Computed values

- CsCaCuBr4 [P21/m]: r2SCAN+rVV10 effective electron mass at 11° to the ab-plane normal 0.33 m_e, electron effective mass along the b axis 0.36 m_e, effective electron mass at 11° to the a direction 0.40 m_e